At the PBEsol level, CaSrGe2Se4 in P2/m, no. 10 (biaxially strained by -2.4% in the (001) plane) (remark: without LO-TO splitting) shows a maximum zone-center phonon frequency (no LO-TO splitting) of 213 cm⁻¹.
According to HSE06, AlZnRhIr in F-43m, no. 216 (-2.4% (110) biaxial strain, out-of-plane dimension fixed) (remark: without LO-TO splitting) has a maximum zone-center phonon frequency (no LO-TO splitting) of 357 cm⁻¹.